| formula | space group | functional | remark | net magnetic moment μ [μ_B/atom] |
|---|---|---|---|---|
| ordered CuSe0.5S0.5 | Pna21, #33 | r²SCAN | - | 0.00 |
| hexagonal InGdO3 | - | r²SCAN | the magnetic order is undecided | 0.47 |
| fergusonite NbSmO4 | - | r²SCAN | 4f moments left out | 0.00 |
| Cu7O8 | C2/m, #12 | r2SCAN+U+rVV10 | - | 0.00 |
| V3LaO9 | Pna21, #33 | PBEsol | - | 0.00 |
| TiLi2N2 | P-3m1, #164 | r2SCAN+D4 | - | 0.00 |
| CrAl2La3O9 | C2, #5 | r²SCAN | - | 0.00 |
| ReIn2Cu2Cs5Se10 | C2/c, #15 | r2SCAN+rVV10 | - | 0.00 |